Calculated properties

crystal & space group & case & theory & result \\
\hline
Co3Zn & R-3m & (11-20) surface, 6.3 Å film & SevenNet-l3i5 (machine-learned potential) & specific surface energy 2.21 J m-2 \\
monoclinic BaCuBSe₃ & C2/m & - & r²SCAN & cell volume per atom 25.1 A^3/atom \\